Computed values

## wurtzite-type AlN containing Si at 6.25% of cation sites and charge-balancing cation vacancies at 2.08% of cation sites, film orientation (0001), -3% biaxial strain, Al₄₄Si₃N₄₈ simulation cell, one quasi-random structure
r2SCAN+rVV10 results
mean Z* of Al normal to the c axis: 2.53 e
average cc component of the Born effective charge tensor of Al: 2.67 e
mean Z* of Si normal to the c axis: 3.06 e
average cc component of the Born effective charge tensor of Si: 3.17 e
mean Z* of N normal to the c axis: -2.51 e
average cc component of the Born effective charge tensor of N: -2.65 e